First-principles data

* CaAuAl (P4/nmm), (100) surface, 6.4 Å film: hybrid DFT (HSE06) (remark: doubtful) vacuum work function 3.30 eV
* WPt4 (I4/m), (110) surface, 8.8 Å film: optB86b-vdW vacuum work function 5.21 eV
* Sc3Rh (Pnma), (010) surface, 4.2 Å film: DFT (PBEsol) vacuum work function 2.84 eV
* Ir5Al6 (Immm), (001) surface, 6.3 Å film: DFT (r2SCAN) vacuum work function 4.82 eV
* CuO2Br (R-3m), (11-20) surface, 6.3 Å film: DFT (r2SCAN) (remark: doubtful) vacuum work function 5.98 eV
* IrRhZn$_{4}$Si$_{2}$(11-20) surface (P-6m2), 10.1 Å thin film: DFT (PBEsol) (remark: doubtful: the cell's symmetry or starting geometry may have kept it from a lower structure) vacuum work function 4.85 eV
* NiAu2Zn3, (101) film, about 9 Å thick (on the ordered crystal's own axes), with Ag for the outermost Au: hybrid DFT (HSE06) vacuum work function 4.03 eV
* Fe4Pt3Ni (P4/mmm), (110) surface, 3.8 Å film: SOGGA vacuum work function 4.95 eV
* BaIr$_{2}$Sn$_{2}$, slab model of the (010) surface, ca. 12 Å thick, in the ordered crystal's own setting, outermost Sn sites occupied by Si: DFT (r2SCAN) vacuum work function 3.75 eV
* Ir$_{5}$Rh$_{4}$(100) surface (I4/mmm), 4.0 Å thin film: r2SCAN+SOC vacuum work function 4.52 eV
* Zr$_{5}$C$_{4}$N(001) surface (Immm), 16.4 Å thin film: DFT (PBEsol) vacuum work function 3.28 eV
* Ba3Mg2 (P4/mmm), (110) surface, 12.1 Å film: N12 vacuum work function 2.22 eV
* molybdenum hemicarbide (Mo$_{2}$C) (R-3m), (11-20) surface, 7.4 Å thin film: hybrid DFT (HSE06) vacuum work function 4.00 eV; vs expt.: Mo2C (phase not stated): work function = 4.74 eV
* ZnInGa(001) surface (C2/m), 6.0 Å thin film: DFT (PBEsol) vacuum work function 4.20 eV
* Rh4NiSi2 (R-3m), (0001) surface, 13.1 Å film: DFT (r2SCAN) vacuum work function 4.41 eV
* TiIr$_{3}$(0001) surface (P6$_{3}$/mmc), 8.8 Å thin film: hybrid DFT (HSE06) vacuum work function 4.76 eV
* TaMoFe4, (10-10) film, about 8 Å thick, with Co for the outermost Fe: DFT (r2SCAN) (remark: doubtful) vacuum work function 4.39 eV
* Ta$_{5}$Nb$_{6}$Pd(001) surface (Immm), 13.7 Å thin film: hybrid DFT (HSE06) vacuum work function 4.63 eV
* LaIrZn, (11-20) film, about 11 Å thick: DFT (PBEsol) vacuum work function 3.47 eV
* YPd$_{2}$Si(10-10) surface (P6$_{3}$/mmc), 7.3 Å thin film: hybrid DFT (HSE06) vacuum work function 3.66 eV
* Hf$_{4}$TiC$_{5}$, slab model of the (100) surface, roughly 7 Å in thickness, corresponding to a {310} face of the cubic parent: DFT (PBEsol) vacuum work function 3.63 eV
* YGe(100) surface (Pnma), 11.8 Å thin film: hybrid DFT (HSE06) vacuum work function 2.32 eV
* Fe4CoAl, (110) film, about 8 Å thick, with Ga for the outermost Al: AM05 vacuum work function 4.58 eV
* Nb$_{4}$VIr$_{5}$(110) surface (P4/mmm), 6.0 Å thin film: DFT (r2SCAN) vacuum work function 4.54 eV